DFT results

Q: What does PBEsol give for MoAl4(100) surface (space group I4/m) (film thickness 13.1 Å)?
A: The electronic density of states near the Fermi level (within about 0.2 eV) is 0.539 states/eV per atom.

Q: What does r²SCAN give for Au3Zn(11-20) surface (space group P-6m2) (film thickness 8.7 Å) (remark: doubtful)?
A: The electronic density of states near the Fermi level (within about 0.2 eV) is 0.231 states/eV per atom.

Q: What does optPBE-vdW give for the (10-10) surface of MgCu3Zn2 (space group P63/mmc) (10.8 Å film)?
A: The electronic density of states near the Fermi level (within about 0.2 eV) is 0.365 states/eV per atom.

Task: estimate the optB88-vdW result for a thin film exposing the (110) face of IrPtGe4 (thickness ≈ 8 Å) (remark: doubtful).
Answer: electronic density of states near the Fermi level (within about 0.2 eV) 0.448 states/eV per atom